DFT results

Q: What does optB86b-vdW give for Au5InAl4 (P4/mmm) (remark: doubtful: it includes the strain energy of another functional's geometry)?
A: The E_form is -0.2 eV/atom.

Task: estimate the HSE06 result for the Ir-Pt-Al compound Ir₄PtAl₅ (P4/mmm, tetragonal) (remark: doubtful: it includes the strain energy of another functional's geometry).
Answer: E_form -1.1 eV/atom

Task: estimate the PET-MAD-S 1.6 (machine-learned potential) result for ordered PbS₀.₂₅Se₀.₇₅ (Pmmm, orthorhombic).
Answer: E_form -0.7 eV/atom

Q: What does RPA@PBEsol give for the V-Mn compound VMn₂ (I4/mmm, tetragonal) (remark: doubtful: it includes the strain energy of another functional's geometry)?
A: The E_form is -0.1 eV/atom.

Q: What does HSE06 give for the Mg-V-Pd compound MgVPd₂ (P4/mmm, tetragonal)?
A: The E_form is -0.5 eV/atom.

Task: estimate the r2SCAN result for AgRhSe2 (R3m).
Answer: E_form -0.3 eV/atom

Task: estimate the AM05 result for the magnesium tin lead arsenide Mg₂Sn₃PbAs₄ (Pm, monoclinic) (remark: doubtful: it includes the strain energy of another functional's geometry).
Answer: E_form -0.2 eV/atom

Task: estimate the BEEF-vdW result for Ca2Pt2Sn (Immm).
Answer: E_form -0.9 eV/atom

Task: estimate the PBEsol result for TiPdCu (I4mm).
Answer: E_form -0.4 eV/atom

Q: What does r2SCAN give for Cs₂KLa₃TeSe₅ (Cm, monoclinic)?
A: The E_form is -2.0 eV/atom.

Task: estimate the LAK result for NaLiCa2AsP (Pm) (remark: doubtful: it includes the strain energy of another functional's geometry).
Answer: E_form -1.0 eV/atom

Q: What does mBEEF give for RbBiSeTe (R3m, rhombohedral)?
A: The E_form is -0.7 eV/atom.

Q: What does HSE06 give for BeZnTeSe (Cc, monoclinic)?
A: The E_form is -0.7 eV/atom.

Task: estimate the PET-MAD-S 1.6 (machine-learned potential) result for the Ti-Al compound Ti₂Al (I4/mcm, tetragonal).
Answer: E_form -0.2 eV/atom

Q: What does MACE-MPA-0 (machine-learned potential) give for GaNbO4 (C2/m)?
A: The E_form is -2.4 eV/atom.

Q: What does SevenNet-l3i5 (machine-learned potential) give for Li4TeSeS4 (C2/m) (remark: doubtful: it relaxed to a cell whose proportions differ from the given one's by over 8%)?
A: The E_form is -0.7 eV/atom.

Task: estimate the LAK result for the Ti-Cu-Zn compound TiCu₂Zn (F-43m, cubic).
Answer: E_form -0.1 eV/atom

Task: estimate the rev-vdW-DF2 result for Co2Al2SiGe (Imma).
Answer: E_form -0.4 eV/atom

Q: What does PET-OMat-S (machine-learned potential) give for the calcium titanium iridium germanide CaTiIr₂Ge (I-4m2, tetragonal)?
A: The E_form is -0.7 eV/atom.

Task: estimate the HSE06 result for the Nb-Ag compound Nb₄Ag₃ (P6/mmm, hexagonal).
Answer: E_form 0.4 eV/atom

Q: What does LDA give for YPdZnGe2 (I-4m2)?
A: The E_form is -0.7 eV/atom.

Q: What does r2SCAN give for ordered PbSe₀.₂₅S₀.₅Te₀.₂₅ (Pmmm, orthorhombic)?
A: The E_form is -0.6 eV/atom.

Task: estimate the WC result for NaScAs₂O₇ (C2, monoclinic).
Answer: E_form -1.9 eV/atom

Q: What does AM05 give for Au8Sn (I4/mmm) (remark: doubtful: it includes the strain energy of another functional's geometry)?
A: The E_form is 0.0 eV/atom.

Q: What does HSE06 give for the cesium silver lead fluoride Cs₂AgPbF₆ (Fm-3m, cubic)?
A: The E_form is -2.2 eV/atom.

Task: estimate the HSE06 result for BaPtWO6 (P312).
Answer: E_form -1.9 eV/atom

Task: estimate the MACE-MPA-0 (machine-learned potential) result for Al₅N₂P₃ (Imm2, orthorhombic).
Answer: E_form -0.8 eV/atom

Task: estimate the r2SCAN result for Sr2MnZnO2S2 (Cm).
Answer: E_form -2.1 eV/atom

Task: estimate the MS-PBEl result for VMo₃S₂Se₆ (P3m1, trigonal) (remark: doubtful: it includes the strain energy of another functional's geometry).
Answer: E_form -0.7 eV/atom

Q: What does LDA give for CaMg2Ag4 (I4/mmm)?
A: The E_form is -0.3 eV/atom.

Task: estimate the PET-OMAD-S (machine-learned potential) result for La₂Se₃ (lanthanum(III) selenide) (Fddd, orthorhombic).
Answer: E_form -1.8 eV/atom
In experiments on La2Se3 (cubic, I-43d), the formation enthalpy is -933 kJ/mol (298 K).

Task: estimate the r2SCAN+SOC result for the V-Pt-Zn compound V₂Pt₃Zn (P4/mmm, tetragonal).
Answer: E_form -0.6 eV/atom